Computed values

We ran r2SCAN+U on KTl3Cu4O4 in C2, no. 5 (remark: or more) and found that its hole effective mass in the heaviest direction is 50 m_e.
When Zn5BeSe4Br4 in P-42m, no. 111 is calculated with a calculation of effective masses (r2SCAN on HSE06's structure, without spin-orbit coupling) (remark: or more), the hole effective mass in the heaviest direction is 50 m_e.
We ran r2SCAN+rVV10 on Pb3Hf2O9F2 in C2/c, no. 15 (remark: or more) and found that its hole effective mass in the heaviest direction is 50 m_e.
When GeMoN4 in R3m, no. 160 is calculated with r2SCAN meta-GGA, the hole effective mass in the heaviest direction is 0.78 m_e, the separation ΔE between the top valence band and the next lower band at the hole band edge is 1.55 eV, the minimum VB1–VB2 splitting over states near the VBM is 1.37 eV and the absolute VBM offset between spin channels is 0.00 eV.
When PtAsP in P213, no. 198 is calculated with r2SCAN+rVV10, the hole effective mass in the heaviest direction is 0.23 m_e, the separation ΔE between the top valence band and the next lower band at the hole band edge is 0.91 eV, the minimum VB1–VB2 splitting over states near the VBM is 0.55 eV and the absolute VBM offset between spin channels is 0.00 eV.
We ran a calculation of effective masses (r2SCAN on HSE06's structure, without spin-orbit coupling) on tin(IV) pyrophosphate (SnP2O7) in P21/c, no. 14 (remark: or more) and found that its hole effective mass in the heaviest direction is 50 m_e.
When Zn5Se3Cl4 in C2/m, no. 12 is calculated with a calculation of effective masses (r2SCAN on HSE06's structure, without spin-orbit coupling) (remark: or more), the hole effective mass in the heaviest direction is 50 m_e.
When KSbO(OH)4 in P-1 is calculated with r2SCAN meta-GGA (remark: or more), the hole effective mass in the heaviest direction is 50 m_e.